Compound	Space group	Theory	Density of states within about 0.4 eV of the Fermi energy [states/eV per atom]
trigonal SnZr<sub>2</sub>WS<sub>8</sub>	P3m1	optB88-vdW	0.228
orthorhombic Ti<sub>2</sub>PtNiSi<sub>2</sub>	Pmn2<sub>1</sub>	SCAN	0.405